First-principles data

interstitial O in amorphous Ga-Zn-O with an Ga/Zn atomic ratio of 2/1, at a site where it relaxes in charge state 0 to a peroxide ion, with O–Ga bonds of 2.06 and 2.22 Å on one O and 1.95 and 2.08 Å on the other by HSE06 (remark: a learned potential made the glass; not checked against measurements, and a related check on crystals missed; the RPA puts such levels lower in energy; one site in one model) -> (0/2-) level's depth below the conduction band minimum 1.41 eV
amorphous mixed oxide of indium, gallium and zinc in the atomic proportions 1:2:1, In atom (bonded to 5 O; 2.66 Å from the defect) at interstitial H (charge -1; as a hydroxyl; nearest metals Ga at 2.5 Å, Ga at 2.6 Å, Ga at 2.6 Å, In at 2.7 Å and Ga at 3.4 Å) by r2SCAN (remark: not checked against measurements; a learned potential made the glass; metals trap two of the electrons, and in HSE06 such forms are almost never as stable as charge +1; includes a lasting rearrangement of the glass; without the cell's charged background, about 0.2 eV higher per unit of positive charge; with the core hole its sign may differ) -> initial-state indium 1s core-electron binding energy minus its mean value in the film without defects -0.11 eV, In 1s BE shift (initial state only, same atom, defective minus pristine) -0.08 eV
proton dissociation step [AuCl(H₂O)₃]^2+ <=> [AuCl(OH)(H₂O)₂]^+ + H^+ in water by PBE0-D3(BJ)/SMD//B3LYP-D4 with no outer waters and a literature proton hydration energy (remark: the same calculation in ωB97M-V/SMD missed its lab check; the method's mean absolute error on like measurements is 4.1 log units) -> acid dissociation constant (pKa) at 25 °C -14.2
Co3C in Pnma by rev-vdW-DF2 (remark: not checked against measurements) -> formation energy from the elements 0.1 eV atom⁻¹ [experiment: formation enthalpy = 16.511 kJ/mol (298 K)]
(100) crystal plane of beta-phase ZrF₄, as a surface, ligand transfer F* + Sn(acac)2 → acac* + SnF(acac), which hands acac to a top Zr atom (originally bonded to 6 F), 1.54 nm² surface cell by rev-vdW-DF2//r²SCAN+rVV10 (remark: r2SCAN+rVV10 missed its lab check on barriers; a lower path may exist) -> energy barrier from the adsorbed state 0.02 eV, saddle-point energy relative to the separated reactants -1.47 eV, backward barrier from the adsorbed product state 0.94 eV, largest cumulative energy rise from any state to a later one on the reaction and desorption pathway 1.36 eV
titanium disilicide in Fddd, C54 structure, b < a < c, uniaxial strain perpendicular to (100), in-plane lattice parameters fixed by r2SCAN -> small-strain constrained modulus 328 GPa
Σ97 (5 5 12)[1-10] symmetric tilt grain boundary in bcc W by RPBE (remark: not checked against measurements) -> W_sep 4.94 J m⁻²
Al(C₂H₅)Br on the Al-terminated (110) surface of Al₃Ti by optB88-vdW//rev-vdW-DF2 (remark: the same calculation in rev-vdW-DF2 missed its lab check) -> E_form using solid Al and HBr, CH₄ and H₂ gases as references -1.16 eV